We ran RPBE//r²SCAN+rVV10 on the reaction GeH4(g) + Cl* → GeH3* + HCl(g) (exchange with a surface group; the two bonds swap partners) at a surface Si atom on Si(110) surface covered with adsorbed chlorine (1.25 nm² surface cell) (remark: not checked against measurements; includes the strain of a crowded layer) and found that its Ea from the adsorbed state is 4.18 eV, its transition-state energy relative to the separated reactants is 4.26 eV and its reverse barrier height with respect to the products in their adsorbed state is 0.38 eV. We ran rev-vdW-DF2//r²SCAN+rVV10 on the reaction SiH4(g) → SiH3* + H* (dissociative adsorption) at the two atoms of one dimer (bare Si and bare Si) on clean Si(001)-(2×1) with one subsurface Ge atom just below the reaction site (2.36 nm² surface cell) (remark: r2SCAN+rVV10 missed its lab check on barriers) and found that its Ea from the adsorbed state is 0.31 eV, its transition-state energy relative to the separated reactants is -0.06 eV and its reverse barrier is 1.98 eV. We ran optB88-vdW//r²SCAN+rVV10 on the reaction BuCCH → C6H9* + H* (by C-H scission, opening one of the surface's Si-O bonds; BuCCH = 1-hexyne) on a-SiO2 (4.1 OH/nm²) (1.45 nm² supercell) (remark: r2SCAN+rVV10 missed its lab check on barriers; a higher saddle may lie on the way; one patch of a glass that a learned potential made; the slab has a lower form) and found that its activation barrier relative to the adsorbed state is 2.26 eV and its transition-state energy relative to the separated reactants is 1.12 eV. When the etch step CHF3(g) → CHF (on 1 N) + 2 F (each on 1 Si), with the surface's Si-N parted (CHF3 breaking its C-F bond) on unpassivated β-Si3N4 (0001) surface (1.50 nm² surface cell) is calculated with HSE06-D3(BJ)//r²SCAN+rVV10 (remark: not checked against measurements; the surface is metastable, as it has a lower form), the ΔE‡ relative to the initial state of the path is 0.25 eV, the transition-state energy relative to the separated reactants is -0.52 eV and the reverse barrier is 4.90 eV.